{"compound": "zinc-blende SnC(110)", "system": "film thickness: 3.6 Å, termination: H", "method": "PBE", "conduction band minimum below the vacuum level [eV]": 2.1}